First-principles data

At the r²SCAN+rVV10 level, the etch step (*Ge)2GeCl2 + H(g) → (*Ge)GeHCl2 + *Ge• (H• breaking the Ge-Ge back bond; once the site has reacted with 1 Cl2) on Si0.5Ge0.5(100)-2×1 capped with one Cl per dimer atom (at a site where one Ge atom starts bonded to Cl at 2.14, Cl at 2.25, Ge at 2.43, Ge at 2.53 Å, 1.22 nm² cell) (remark: includes the strain of a crowded layer; one random arrangement of the alloy) shows a zero-point vibrational energy correction to the reaction energy, separated reactants to product of 0.21 eV.

At the HSE06 on r²SCAN geometries level, an In atom (bonded to 5 O at 2.04 to 2.33 Å) in amorphous indium gallium zinc oxide with an atomic ratio of In:Ga:Zn = 2:2:1 (defect-free, quenched sample 6) (remark: such values missed their lab check, which had only other elements; a learned potential made the glass) shows a ¹¹⁵In nuclear quadrupole coupling constant (C_Q) of -247 MHz.